Computed values

## monoclinic Ca3Ce2ThAs6 [C2/m, no. 12]
r2SCAN + SOC results
valence split off energy: 0.089 eV
valence spin splitting: 0.00 meV
valence spin splitting coefficient α: 0.00 eV Å
conduction spin splitting: 0.00 meV
conduction spin splitting coefficient α: 0.00 eV Å

## tetragonal LiBaSF [P4/nmm, no. 129]
r2SCAN + SOC results
valence split off energy: 0.12 eV
valence spin splitting: 0.00 meV
valence spin splitting coefficient α: 0.00 eV Å
conduction spin splitting: 0.00 meV
conduction spin splitting coefficient α: 0.00 eV Å

## tetragonal Na2LiPSe4 [I-4, no. 82]
r2SCAN + SOC results
valence split off energy: 0.22 eV
valence spin splitting: 0.00 meV
valence spin splitting coefficient α: 0.06 eV Å
conduction spin splitting: 0.00 meV

## cubic sodium thiophosphate
r2SCAN + SOC results
valence split off energy: 0.046 eV
valence spin splitting: 0.00 meV
conduction spin splitting: 0.00 meV

## cubic double perovskite strontium aluminum tantalate
r2SCAN + SOC results
valence split off energy: 0.018 eV
valence spin splitting: 0.00 meV
valence spin splitting coefficient α: 0.00 eV Å
conduction split off energy: 0.35 eV
conduction spin splitting: 0.00 meV

## cubic Ba2HfSnO6 [Fm-3m, no. 225]
r2SCAN + SOC results
valence split off energy: 0.018 eV
valence spin splitting: 0.00 meV
valence spin splitting coefficient α: 0.00 eV Å
conduction spin splitting: 0.00 meV
conduction spin splitting coefficient α: 0.00 eV Å

## Zn3P2 [Ia-3]
r2SCAN + SOC results
valence split off energy: 0.033 eV
valence spin splitting: 0.00 meV
valence spin splitting coefficient α: 0.00 eV Å
conduction split off energy: 0.006 eV
conduction spin splitting: 0.00 meV

## monoclinic Li2Al2Te3Se [C2, no. 5]
r2SCAN + SOC results
valence split off energy: 0.74 eV
valence spin splitting: 7 meV
valence spin splitting coefficient α: 0.17 eV Å
conduction spin splitting: 0.00 meV

## CaGeF6 [Fm-3m]
r2SCAN + SOC results
valence split off energy: 0.033 eV
valence spin splitting: 0.00 meV
valence spin splitting coefficient α: 0.00 eV Å
conduction spin splitting: 0.00 meV
conduction spin splitting coefficient α: 0.00 eV Å

## fcc argon
r2SCAN + SOC results
valence split off energy: 0.19 eV
valence spin splitting: 0.00 meV
valence spin splitting coefficient α: 0.00 eV Å
conduction spin splitting: 0.00 meV
conduction spin splitting coefficient α: 0.00 eV Å

## Y2ScInS6 [R3]
r2SCAN + SOC results
valence split off energy: 0.10 eV
valence spin splitting: 0.00 meV
valence spin splitting coefficient α: 0.06 eV Å
conduction spin splitting: 0.00 meV

## K3SbS4 [I-43m]
r2SCAN + SOC results
valence split off energy: 0.041 eV
valence spin splitting: 0.00 meV
conduction spin splitting: 0.00 meV